According to r²SCAN, zincblende cadmium(II) telluride in F-43m, cubic has a unit-cell parameter a of 6.558 Å, a crystal density of 5.654 g/cm^3, an average nearest-neighbor distance ⟨dNN⟩ of 2.840 Å and a mean interatomic distance between cadmium and its 4 nearest neighbouring atoms of 2.840 Å. Experiment gives CdTe (F-43m) a = 6.48 Å (zincblende, 300 K) and a density of 5.86 g/cm³ (300 K).
According to HSE06+D3, HgAlSI in P3m1 has a lowest zone-center optical phonon frequency (negative if imaginary) of 14.75 cm-1.
At the HSE level, HfZnO3 in R3c, rhombohedral shows a formation energy of -2.73 eV/atom.
At the PET-OMAD-S (machine-learned potential) level, Pb2Sc3 in R-3m, rhombohedral shows a mean atomic volume of 25.8 Å³/atom.
At the HSE level, ordered Cs0.5Rb2.5Au2I in C2, monoclinic shows a crystal density of 4.533 g/cm^3, an average nearest-neighbor distance ⟨dNN⟩ of 3.610 Å, a unit-cell parameter a of 8.956 Å, a unit-cell edge length b of 15.53 Å, a cell parameter along the c axis of 8.954 Å and an angle between the a and c axes of the conventional cell of 109.5 °.
According to PET-OMat-S (machine-learned potential), Al4InP2N3 in R3m, rhombohedral has a formation energy of -0.61 eV/atom.
According to r²SCAN, ordered Cd0.25Zn0.75Te in R3m, rhombohedral (+4.5% uniaxial strain along [11-20]) has a mean atomic volume of 30.7 Å³/atom.
According to TASK, Zr2Lu2S7 in Fd-3m, cubic (remark: doubtful) has a directionally averaged hole effective mass (harmonic mean) of 0.520 m₀.
According to r²SCAN, ordered MgZn0.75Hg0.25As in P1, triclinic has a formation energy of -0.36 eV/atom.
At the PET-OMAD-S (machine-learned potential) level, ZnCa3O4 in Pm-3m, cubic shows a G_VRH of 75.91 GPa, a VRH-averaged elastic modulus E of 188.0 GPa, an ω_max(Γ) of the simulation cell of 403.2 cm-1, a Poisson's ratio (Hill) of 0.238, a speed of sound (longitudinal, polycrystalline) of 7.343 km s⁻¹ and an isotropic aggregate VS of 4.303 km s⁻¹.
At the GGA-PBEsol level, ordered ZnSe0.2Te0.8 in R-3m, rhombohedral shows a formation energy of -0.20 eV/atom.
According to PBEsol0, Ti2HfSiO8 in Cmm2, orthorhombic (at 3 GPa) has a theoretical direct band gap of 4.125 eV.
According to r2SCAN+D3(BJ)-ATM, ZnAgAsSe4 in I-4, tetragonal has a directionally averaged hole effective mass (harmonic mean) of 0.283 m₀.
At the HSE12s level, Al9CuTi2 in P-3m1, trigonal shows a mean atomic volume of 15.5 Å³/atom.
At the GGA-PBEsol level, AgAu3 in P-6m2, hexagonal shows a basal-plane resistivity scaling figure of merit (ρ0λ) of 7.864 10⁻¹⁶ Ω m² and a ρ0λ along c of 11.11 10⁻¹⁶ Ω m².
At the HSE level, chalcopyrite silver indium ditelluride (-0.8% biaxial strain in the (100) plane) shows a cell parameter along the c axis of 12.72 Å, a crystal density of 5.832 g/cm^3, an average nearest-neighbor distance ⟨dNN⟩ of 2.806 Å, a shortest bond length from In to its first coordination sphere of 2.807 Å, a longest In–neighbour distance in the first coordination sphere of 2.808 Å and a strain component in the direction normal to (100) of 1.032 %. In experiments on unstrained AgInTe2 (chalcopyrite, I-42d), a = 6.42, c = 12.59 Å (298 K) and the density is 6.12 g/cm³ (X-ray).